InAlSe3 [C2/m], at p = 6 GPa
functional: rVV10
minimum optical phonon frequency ω_min at the Γ point (imaginary modes negative): 38.51 cm-1

beta1-Cu3Al [Fm-3m], +2% uniaxial strain along [001]
functional: PBEsol
minimum optical phonon frequency ω_min at the Γ point (imaginary modes negative): 158.8 cm-1

LiO [P42/mnm], +1.6% uniaxial strain along [100], other dimensions held
functional: BLYP
minimum optical phonon frequency ω_min at the Γ point (imaginary modes negative): 142.8 cm-1

LiI [P-3m1], +0.5% strain applied along the [1-100] axis
functional: rev-vdW-DF2
minimum optical phonon frequency ω_min at the Γ point (imaginary modes negative): 47.46 cm-1

Ag2Al [Cm]
functional: r²SCAN
minimum optical phonon frequency ω_min at the Γ point (imaginary modes negative): 66.97 cm-1

Hf2MnFeRu4 [I4/mmm]
functional: r²SCAN
minimum optical phonon frequency ω_min at the Γ point (imaginary modes negative): 93.40 cm-1

BaMgPd2In2 [P-3m1]
functional: LDA
minimum optical phonon frequency ω_min at the Γ point (imaginary modes negative): 65.19 cm-1

KNaHgTe2 [I-4m2]
functional: PET-OMat-S (machine-learned potential)
minimum optical phonon frequency ω_min at the Γ point (imaginary modes negative): 43.42 cm-1

IrAlO4 [I41md]
functional: PBEsol
minimum optical phonon frequency ω_min at the Γ point (imaginary modes negative): 179.8 cm-1

CrF6 [R-3], at p = 2 GPa
functional: r2SCAN+rVV10
minimum optical phonon frequency ω_min at the Γ point (imaginary modes negative): 128.3 cm-1

InAl2GaP2Sb2 [Pm]
functional: LDA
minimum optical phonon frequency ω_min at the Γ point (imaginary modes negative): 46.98 cm-1

Ni3S [Cmcm], +4.5% biaxial strain in the (001) plane
functional: HSE06
minimum optical phonon frequency ω_min at the Γ point (imaginary modes negative): 74.08 cm-1

cubic perovskite CsHgCl3
functional: SevenNet-0 (machine-learned potential)
minimum optical phonon frequency ω_min at the Γ point (imaginary modes negative): 26.16 cm-1

RhSn [P6_3/mmc]
functional: optB88-vdW
minimum optical phonon frequency ω_min at the Γ point (imaginary modes negative): 134.2 cm-1

W5MoSi2 [P-4m2]
functional: PET-MAD-S 1.6 (machine-learned potential)
minimum optical phonon frequency ω_min at the Γ point (imaginary modes negative): 115.9 cm-1

Ba2Sr3Pd [Immm], -0.8% isotropic strain within the (001) plane
functional: PET-OMAD-S (machine-learned potential)
minimum optical phonon frequency ω_min at the Γ point (imaginary modes negative): 28.11 cm-1